With HSE06 on r2SCAN geometries, we obtain for the nearest metal to an H on metal at an O vacancy holding two H (charge +2) in amorphous In-Ga-Zn-O (In:Ga:Zn = 3:1:2) (remark: such values missed their lab check, which had only other elements; a learned potential made the glass; some sites include a lasting rearrangement of the glass) a 4-site mean of the magnitude of C_Q = eQV_zz/h for In-115 where the atom in question is In of 187 MHz, a magnitude of the ¹¹⁵In NQCC C_Q, lowest of 4 In-occupied sites of 163 MHz, a largest absolute ¹¹⁵In quadrupole coupling constant C_Q among 4 sites where the atom is In of 222 MHz and a standard deviation (1σ) of the magnitude of the ¹¹⁵In quadrupolar coupling constant C_Q over 4 In sites of 27 MHz. With DD-r2SCAN, we obtain for a nearest-neighbor Y_Hf–H_i pair in monoclinic hafnia (P2_1/c) (spin state with total moment 0 μB for defect charge 0 and 1 μB for defect charge -1) (remark: one charge is never the lowest (negative U); such values missed their lab check) an energy released on relaxing charge state 0 from the equilibrium geometry of charge state -1 to its own of 1.12 eV, an electron–phonon coupling strength (Huang–Rhys factor) in charge state 0, from the geometry of charge state -1 of 29, an energy of the effective phonon mode at charge 0, 1D configuration coordinate for the 0/-1 transition of 33 meV and an energy of the effective phonon mode at charge -1, 1D configuration coordinate for the 0/-1 transition of 31 meV. With CCSD(T)//ωB97X-D3(BJ), we obtain for gaseous BMe2(CH2Ph) (name: (benzyl)dimethylborane) (remark: not checked against measurements; the ion is at best metastable) an adiabatic electron affinity (anion optimises to a rearranged structure) of -0.42 eV and a vertical detachment energy of the rearranged negative ion of 0.49 eV. Calculations on AlH3 adsorbed on Pt(111) with detailed balance with unit sticking on r2SCAN+rVV10//rev-vdW-DF2 (remark: the same calculation in rev-vdW-DF2 missed its lab check on binding energies) yield a log₁₀ of the desorption rate coefficient in s⁻¹ at 200 °C of -27.7, a log₁₀ of the desorption rate coefficient in s⁻¹ at 300 °C of -20.1 and a log₁₀ of the desorption rate coefficient in s⁻¹ at 400 °C of -14.7. With r2SCAN, we obtain for Ru at the Σ5 [001] symmetric tilt grain boundary with (310) boundary plane in fcc Ir (taking the place of iridium atoms, 4.28 solute atoms per square nanometre) a nearest-neighbour Ru–Ir spacing (minimum) of 2.63 angstrom, a net Bader charge of the Ru solute atom of 0.42 e and a dilation normal to the GB plane relative to the clean GB of -0.02 angstrom. With HSE06, we obtain for the Mn_Ti defect in anatase titania (I4_1/amd) (spin-3/2 center with net charge 0 and nearly D2d geometry) a total spin population on the Mn atoms of 2.92 electrons, a total spin population on the O atoms of 0.04 electrons and a total spin population on the Ti atoms of 0.05 electrons. With r2SCAN+rVV10 on rescaled r2SCAN geometries, we obtain for the O_i defect in trigonal diniobium nitride (P-31m) (at 1 bar O2, assuming no compound formation) (remark: not checked against measurements; beyond the dilute limit, so only a formal value) a log₁₀ ceq (dissolved O atoms per host atom, T = 100 °C) of 32.9, a log₁₀ ceq (dissolved O atoms per host atom, T = 400 °C) of 15.8 and a log₁₀ ceq (dissolved O atoms per host atom, T = 800 °C) of 8.0. Calculations on an In atom (with a share of the trapped electrons; neighbours O at 2.17, 2.20, 2.25 and 2.36 Å; nearest metal Ga at 2.66 Å; 4.73 Å from the defect) at an O vacancy holding one H (charge -1; as H on metal; the missing O was bonded to 1 In, 1 Ga and 1 Zn; nearest metals Zn at 1.5 Å, In at 2.1 Å, Ga at 2.5 Å, Zn at 3.3 Å and Zn at 3.4 Å) in amorphous In-Ga-Zn-O (In:Ga:Zn = 5:1:3) with r2SCAN ΔSCF (remark: not checked against measurements; a learned potential made the glass; it may ionize in a larger cell; metals trap two of the electrons, and in HSE06 such forms are almost never as stable as charge +1; without the cell's charged background, about 0.2 eV higher per unit of positive charge) yield an In 3d core-level shift (CLS) from the mean In binding energy in the pristine film of -0.35 eV. Calculations on the reaction Al(CH3CH(CH2)CH3)3* → Al(CH3CH(CH2)CH3)2* + CH3CH(CH2)CH3* on Al-terminated θ-CuAl2(001) precovered with 1.1 iPr-amd per nm² (1.83 nm² cell, iPr-amd: N,N'-diisopropylacetamidinate) with harmonic transition-state theory on optB88-vdW//rev-vdW-DF2 (remark: the same calculation in rev-vdW-DF2 missed its lab check on clean surfaces' barriers; an adsorbed state may be short-lived; the layer rearranges into a higher form than its reference, and a lower one may exist; the barrier may be far too high, as the top wasn't joined to the reactant; no saddle, as the path falls straight to the products; may be too fast, as any rise to the separated fragments isn't counted) yield a log10 of the rate constant of the forward reaction in s⁻¹ at 200 °C of 4.0, a log10 of the rate constant of the forward reaction in s⁻¹ at 300 °C of 5.2 and a log10 of the rate constant of the forward reaction in s⁻¹ at 400 °C of 6.0. With r2SCAN ΔSCF on r2SCAN+rVV10 geometries, we obtain for a C atom (bonded to H and 2 C; one of 5 alike) of intact adsorbed aniline on Al2O3 (amorphous, 7.2 surface F per nm²) (adsorbate coverage of 0.90 per nm²) (remark: not checked against measurements; one small patch, and a learned potential made the glass; the surface is metastable, as it has a lower form; a bond of the surface opens) a C 1s BE shift vs. C bound to H and 2 C in aniline vapor, averaged over 5 such atoms of 0.98 eV, an initial-state part of the C 1s shift (relative to C bonded to H and 2 C in gaseous aniline, a mean over 5 such atoms) of 1.63 eV and a final-state (screening) part of the C 1s shift (relative to C bonded to H and 2 C in gaseous aniline, a mean over 5 such atoms) of -0.65 eV. Calculations on Au on Zn's site in MgZnSe2 (P-4m2) (an ordered alloy) with r2SCAN+rVV10 yield a nearest-neighbour Au–Se distance, charge state -1 of 2.52 angstrom and a gold displacement from the lattice site in the -1 charge state of 0.48 angstrom. Calculations on the reaction Ni(iPr-dad)2(g) + 12 HCOOH(g) → Ni(s) + 4 HCN(g) + 24 CO(g) + 26 H2(g) (iPr-dad: 1,4-diisopropyl-1,4-diazabutadiene) with RPBE//rev-vdW-DF2 (remark: this method missed its lab check, putting depositions too far uphill) yield an electronic reaction energy ΔEr of 32.91 eV, a reaction free energy at 200 °C with each gas at 1 bar of -1.36 eV, a reaction free energy at 300 °C with each gas at 1 bar of -7.07 eV and a reaction free energy at 400 °C with each gas at 1 bar of -12.82 eV. Calculations on a nearest-neighbor F_O–V_O pair in zircon-type ZrSiO4 (charge -1, atom: Zr with 6 O at 2.12 to 2.30 Å and 1 F at 2.28 Å, 2.3 Å from the defect) with r2SCAN ΔSCF (remark: such values missed their lab check, which had only other elements) yield a Zr 3d initial-state CLS vs. defect-free bulk of -0.76 eV. With LC-ωPBE-D3(BJ)/SMD//B3LYP-D4, we obtain for the aqueous cleavage of the Si-O bond of Si(OSiH3)(OH)F-OSiH3 (a cluster model of SiO2) by two HF (3 further explicit waters, etchant at 1 mol/L, its parts already together, associative path) (remark: this method missed its lab check) a ΔG‡ at 25 °C (maximum rise in G from the reactants or any prior minimum) of 53.8 kJ/mol and a lg(k/s⁻¹) per bond from Eyring theory at 25 °C and c(preassociated etchant) = 1 mol/L of 3.4. With r2SCAN, we obtain for an In atom (bonded to 6 O; 3.24 Å from the defect) at interstitial H (charge -1; as H on metal; nearest metals Ga at 1.5 Å, Ga at 2.6 Å, Ga at 2.6 Å, In at 2.9 Å and Zn at 3.2 Å) in amorphous In-Ga-Zn oxide (In:Ga:Zn = 1:4:1) (remark: not checked against measurements; a learned potential made the glass; usually not the lowest form at this charge; includes a lasting rearrangement of the glass; without the cell's charged background, about 0.2 eV higher per unit of positive charge; with the core hole its sign may differ) an In 1s binding energy shift in the initial-state approximation, relative to the In mean in the pristine film of -0.23 eV and an initial-state contribution to the In 1s binding energy shift, referenced to the same atom with no defect present of 0.03 eV. With PBEsol, we obtain for chromium at the coincidence-lattice interface of rhodium (111) with the aluminum-terminated (0001) face of α-phase Al2O3 (area per solute 0.75 nm², supercell with 3:1 surface cells, rotation angle 30°, in-plane strains in Al2O3 of -2.2% and -2.2%) (remark: the same calculation in r2SCAN missed its lab check; an idealized interface, with no sites tried inside the Al2O3; the cell's two interfaces act on each other across the thin layer) a change in ideal work of separation per segregant atom, Rice-Wang thermodynamic model, segregant on the Rh fracture surface (negative if embrittling) of 0.00 eV. Calculations on a nearest-neighbor Be_Ga–Zr_Ga pair in beta-gallium(III) oxide (lowest formation energy configuration for each q) with HSE06 (remark: the supercell may bias an open shell's anisotropy; not checked against measurements) yield a lowest diagonal component of the elastic dipole tensor in its principal axes, for charge state +1 and a Fermi level at the valence band edge (positive if it swells the crystal) of 0.4 eV, an elastic dipole P_mid (intermediate eigenvalue, positive for outward expansion of the crystal), charge +1, EF = VBM of 1.4 eV and a P1 in the +1 charge state for EF = Ev (elastic dipole principal values ordered P1 ≥ P2 ≥ P3, positive for dilatation of the crystal) of 4.5 eV. Calculations on a Pca2_1 HfO2(001) ferroelectric capacitor with Si-terminated CoSi2(001) electrodes under short-circuit boundary conditions (monodomain ferroelectric 8 cation layers thick, CoSi2 (CaF2 structure) constrained to its in-plane lattice, abrupt interfaces, polarization with respect to Fm-3m fluorite) with TASK on r2SCAN+rVV10 geometries (remark: not checked against measurements; the electrode is strained by up to 5.6%) yield an Ez in the film (+z along the out-of-plane polarization) of 0.0 MV/cm. With rev-vdW-DF2, we obtain for CoCl adsorbed on the mixed cobalt/silicon-terminated (100) face of CoSi already covered with 3.4 N(CH3)2 species per square nanometer (supercell area of 1.17 nm²) (remark: this method missed its lab check on clean surfaces) a formation energy with Co(s), HCl(g) and H2(g) as reference states of -1.19 eV and a ΔE_ads relative to the clean surface (positive = weaker adsorption) of -0.35 eV. With r2SCAN, we obtain for layered hexagonal (held flat) Zn0.67Mg0.33O with Ti on 4.17% of the cation sites and compensating vacancies on 4.17% of the cation sites (stress-free, one quasi-random Zn28Mg16Ti2O48 cell) (remark: not checked against measurements) an a of 3.443 angstrom and a cell length c of 4.360 angstrom. With ωB97M-V/C-PCM//B3LYP-D4, we obtain for W–O bond cleavage in WO2(OH)-OWO2OH (a cluster model of WO3) by HF in aqueous solution (extra explicit waters: 6, etchant: 1 M, path: new group binds to the metal first) (remark: this method missed its lab check; includes the metal's uptake of water; the metal may hold too few waters; forms with a further bridge, which can be much lower, were left out) a relative Gibbs energy of the post-reaction complex (25 °C, separated reactants as zero) of -102.3 kJ/mol. With PBEsol on r2SCAN geometries, we obtain for Au in solid solution in cubic trinickel silicide (Pm-3m) (chemical potentials bounded by the elemental phases or spontaneous vacancy formation, competing compounds not considered) (remark: the same calculation in r2SCAN missed its lab check; this route is in doubt) a Ni-rich equilibrium activation enthalpy of diffusion via V_Ni, with its most stable site as the zero of energy of 2.84 eV and an activation energy for Ni-vacancy-mediated diffusion at equilibrium under Si-rich conditions, referenced to the most stable site of 1.93 eV. With HSE06, we obtain for substitutional iron (Fe_Ga) with additional hydrogen near the a-SiO2/a-InGaZnO4 heterointerface (2.6 Å from interface 1 on the amorphous InGaZnO4 side) (remark: one site in one model; a metastable level; the glass itself may hold the carrier; includes a wider rearrangement of the stack; not checked against measurements) a defect level (+3/+2) above EV of a-InGaZnO4 of 0.53 eV and a defect level (+2/+1) above EV of a-InGaZnO4 of 0.53 eV. Calculations on an ordered monolayer of the thiol C8H18S (R-SH → RS* + ½ H2, R = octyl) on unmodified copper (110) (molecular coverage 3.72 nm⁻², 1 per periodic cell) with r2SCAN+rVV10 on rev-vdW-DF2 geometries (remark: this kind of calculation missed its lab check; without the metal adatoms that real thiolates bind; such changes were mostly too negative; a thicker slab binds a little more weakly) yield a work function change upon coating of -0.62 eV.